DFT results

compound  symmetry  case  method  remark  result
Rh  Fm-3m, #225  C_i-N_i defect pair, supercell of 108 sites, d(C–N) = 2.88 Å, 2 host neighbors in common, CN(C–Rh) = 6, CN(N–Rh) = 6  PBEsol on rescaled r²SCAN geometries  not checked against measurements  binding energy (positive for attraction) -0.227 eV
Ru  P63/mmc, #194  H_i-N_i defect pair, supercell of 96 sites, d(H–N) = 5.06 Å, no host neighbors in common, CN(H–Ru) = 6, CN(N–Ru) = 6  PBEsol on rescaled r²SCAN geometries  not checked against measurements  binding energy (positive for attraction) -0.015 eV
one cesium atom on an unsupported, defect-free monolayer of InSe  -  -  RPBE on r²SCAN+rVV10 geometries  the same calculation in r2SCAN+rVV10 missed its lab check; may not be converged  adsorption energy at the most stable site, relative to the isolated atom (positive = bound) 1.41 eV; transition-state energy relative to the isolated atom, for passage through the sheet 1.52 eV
Cu  Fm-3m, #225  Co_Cu–F_Cu defect pair, supercell of 108 sites, pair 4.05 Å apart on sites 3.57 Å apart, no host atom adjacent to both  r2SCAN  this method missed its lab check on indium's pairs in Cu and Ag; a lower filling of the d orbitals may be missing  binding energy (positive for attraction) -0.037 eV